{"compound": "HfZrO4", "space_group": "P21/c", "method": "r²SCAN+rVV10", "rigidity modulus [GPa]": 103, "E [GPa]": 268}
{"compound": "YTe3 (yttrium telluride)", "space_group": "Cmcm, No. 63", "method": "r²SCAN+D4", "rigidity modulus [GPa]": 24, "E [GPa]": 60}
{"compound": "Zr-Mo-Al compound ZrMo2Al4", "space_group": "I4/mmm, No. 139", "method": "DFT-r2SCAN", "rigidity modulus [GPa]": 90, "E [GPa]": 226}
{"compound": "Ba-In-Bi compound Ba5In2Bi6", "space_group": "Pbam, No. 55", "method": "r²SCAN+rVV10", "rigidity modulus [GPa]": 18, "E [GPa]": 46}
{"compound": "BaLaCuTe3 (barium lanthanum copper telluride)", "space_group": "Pnma, No. 62", "method": "r²SCAN+rVV10", "rigidity modulus [GPa]": 19, "E [GPa]": 50}
{"compound": "Pt-Cu-In compound Pt2CuIn", "space_group": "P4/mmm, No. 123", "method": "DFT-r2SCAN", "rigidity modulus [GPa]": 68, "E [GPa]": 182}
{"compound": "Nd2MgSe4 (neodymium magnesium selenide)", "space_group": "Fd-3m, No. 227", "method": "r²SCAN+rVV10", "rigidity modulus [GPa]": 19, "E [GPa]": 50}
{"compound": "CaSc17B36 (calcium scandium boride)", "space_group": "R-3m, No. 166", "method": "DFT-r2SCAN", "rigidity modulus [GPa]": 198, "E [GPa]": 442}
{"compound": "Hg8Zn3MoTe12 (mercury zinc molybdenum telluride)", "space_group": "P1, No. 1", "method": "r²SCAN+rVV10", "rigidity modulus [GPa]": 13, "E [GPa]": 35}
{"compound": "K4Zr5O12", "space_group": "P-3m1", "method": "DFT-r2SCAN", "rigidity modulus [GPa]": 60, "E [GPa]": 157}
{"compound": "MgSb2Te4", "space_group": "R-3m, No. 166", "method": "r²SCAN+rVV10", "rigidity modulus [GPa]": 20, "E [GPa]": 49}
{"compound": "MgZrN2 (magnesium zirconium nitride)", "space_group": "R-3m, No. 166", "method": "DFT-r2SCAN", "rigidity modulus [GPa]": 134, "E [GPa]": 325}
{"compound": "Ag15AuSn8Te16Se8", "space_group": "P1", "method": "r²SCAN+rVV10", "rigidity modulus [GPa]": 11, "E [GPa]": 31}
{"compound": "NaZr3N4 (sodium zirconium nitride)", "space_group": "Cmmm, No. 65", "method": "DFT-r2SCAN", "rigidity modulus [GPa]": 156, "E [GPa]": 375}
{"compound": "Li2ReBr6 (lithium rhenium bromide)", "space_group": "R-3, No. 148", "method": "r²SCAN+rVV10", "rigidity modulus [GPa]": 11, "E [GPa]": 27}
{"compound": "Ca2Pt2Sn", "space_group": "C2/c", "method": "r²SCAN+rVV10", "rigidity modulus [GPa]": 36, "E [GPa]": 94}
{"compound": "Ba-Zn-In compound Ba2ZnIn3", "space_group": "Cm, No. 8", "method": "r²SCAN+rVV10", "rigidity modulus [GPa]": 24, "E [GPa]": 58}
{"compound": "MgCd2Se3 (magnesium cadmium selenide)", "space_group": "Imm2, No. 44", "method": "DFT-r2SCAN", "rigidity modulus [GPa]": 16, "E [GPa]": 43}
{"compound": "Rb-Na-Pb compound Rb3NaPb4", "space_group": "Cmcm, No. 63", "method": "DFT-r2SCAN", "rigidity modulus [GPa]": 6, "E [GPa]": 16}
{"compound": "CuAu-type AgInS2", "method": "r²SCAN+rVV10", "rigidity modulus [GPa]": 14, "E [GPa]": 39}
{"compound": "Sr2InTaO6", "space_group": "P21/c", "method": "DFT-r2SCAN", "rigidity modulus [GPa]": 80, "E [GPa]": 206}
{"compound": "NaGe3SbTe5", "space_group": "R3m", "method": "r²SCAN+rVV10", "rigidity modulus [GPa]": 24, "E [GPa]": 60}
{"compound": "Ca-Au-In compound Ca6AuIn2", "space_group": "P42/mnm, No. 136", "method": "DFT-r2SCAN", "rigidity modulus [GPa]": 21, "E [GPa]": 52}
{"compound": "InGa2AlO6", "space_group": "P-1", "method": "r²SCAN+rVV10", "rigidity modulus [GPa]": 78, "E [GPa]": 203}